First-principles data

According to r²SCAN+rVV10, a Cu3Al(100) [Pmmn]/PtS2(0001) [P-3m1] stack has a shortest distance across of 2.24 Å and an interface dipole of -0.459 eV.

According to r²SCAN+rVV10, a ZnO(11-20) [P63mc]/Bi2SiO5(100) [Cmc21] stack has a shortest distance across of 1.95 Å.

At the r²SCAN+rVV10 level, a Ti8C5(0001) [R-3m]/AlN(0001)A [P63mc] stack, fit 2 shows a shortest distance across of 1.95 Å and an interface dipole of -0.683 eV.

At the r²SCAN+rVV10 level, an IrO2(100) [P42/mnm]/YTaO4(001) [P2/c] stack shows a shortest distance across of 1.99 Å and an interface dipole of 0.498 eV.

At the r²SCAN+rVV10 level, a Ni2B(101) [I4/mcm]/GaN(10-10) [P63mc] stack shows a shortest distance across of 1.45 Å and an interface dipole of 0.280 eV.

At the r²SCAN+rVV10 level, an In(110) [I4/mmm]/BeS(110) [F-43m] stack shows a shortest distance across of 2.71 Å and an interface dipole of -0.616 eV.

According to r²SCAN+rVV10, I4/mcm Hf2Si(001) on Fm-3m KBr(100) has a shortest distance across of 2.99 Å and an interface dipole of 3.08 eV.

At the r²SCAN+rVV10 level, an In(110) [I4/mmm]/MgSiAs2(101) [I-42d] stack, fit 2 shows a shortest distance across of 2.63 Å and an interface dipole of -0.228 eV.